Simulation summary

According to SevenNet-0 (machine-learned potential), ScSiO (R$\bar{3}$m) has a Hill shear modulus of 39.51 GPa, a Young's modulus (Voigt–Reuss–Hill average) of 106.6 GPa, an elastic stiffness c11 of 174.7 GPa, an elastic stiffness c12 of 107.7 GPa, an elastic stiffness c13 of 92.66 GPa and an elastic stiffness c33 of 137.3 GPa.
At the PET-OMat-S (machine-learned potential) level, BaCuZn$_2$ (Cmcm) shows a Hill shear modulus of 16.62 GPa, a Young's modulus (Voigt–Reuss–Hill average) of 43.86 GPa, a VRH Poisson's ratio of 0.320, a longitudinal wave velocity of the polycrystalline aggregate of 3.257 km s⁻¹, a shear sound speed (polycrystalline) of 1.677 km s⁻¹ and a Debye temperature from elastic constants of 195.8 K.
At the PET-OMat-S (machine-learned potential) level, Zr2CoPdSi2 (C2/m) shows a Hill shear modulus of 88.86 GPa, a Young's modulus (Voigt–Reuss–Hill average) of 225.3 GPa, a VRH Poisson's ratio of 0.268, a longitudinal wave velocity of the polycrystalline aggregate of 6.285 km s⁻¹, a shear sound speed (polycrystalline) of 3.539 km s⁻¹ and a Debye temperature from elastic constants of 467.6 K.
According to PET-MAD-S 1.6 (machine-learned potential), AgGa2S3Br (Cm) has a Hill shear modulus of 16.77 GPa, a Young's modulus (Voigt–Reuss–Hill average) of 43.43 GPa, a VRH Poisson's ratio of 0.295, a longitudinal wave velocity of the polycrystalline aggregate of 3.706 km s⁻¹, a shear sound speed (polycrystalline) of 1.998 km s⁻¹ and a Debye temperature from elastic constants of 230.5 K.
At the rigid-ion Morse (force field) level, NiGeO$_3$ (R32) shows a Hill shear modulus of 102.0 GPa, a Young's modulus (Voigt–Reuss–Hill average) of 263.3 GPa, an elastic stiffness c11 of 347.9 GPa, an elastic stiffness c12 of 147.7 GPa, an elastic stiffness c13 of 119.0 GPa and an elastic stiffness c33 of 417.5 GPa.
According to PET-OMat-S (machine-learned potential), Rh$_2$CoRuAl$_4$ (R$\bar{3}$m) has a Hill shear modulus of 109.5 GPa, a Young's modulus (Voigt–Reuss–Hill average) of 274.9 GPa, an elastic stiffness c11 of 336.6 GPa, an elastic stiffness c12 of 115.2 GPa, an elastic stiffness c13 of 110.4 GPa and an elastic stiffness c33 of 342.4 GPa.
At the SevenNet-l3i5 (machine-learned potential) level, Zr$_6$NiGe$_2$ (P$\bar{6}$2m) shows a Hill shear modulus of 36.56 GPa, a Young's modulus (Voigt–Reuss–Hill average) of 99.80 GPa, an elastic stiffness c11 of 178.7 GPa, an elastic stiffness c12 of 108.0 GPa, an elastic stiffness c13 of 102.8 GPa and an elastic stiffness c33 of 138.6 GPa.
According to PET-MAD-S 1.6 (machine-learned potential), HfTaNbWSi$_2$ (Ama2) has a Hill shear modulus of 102.7 GPa, a Young's modulus (Voigt–Reuss–Hill average) of 258.9 GPa, a frequency of the highest optical mode at Γ in the computed cell of 402.6 1/cm, an energy relative to the Cm ordering of -0.729 meV/atom, a VRH Poisson's ratio of 0.261 and a longitudinal wave velocity of the polycrystalline aggregate of 5.168 km s⁻¹.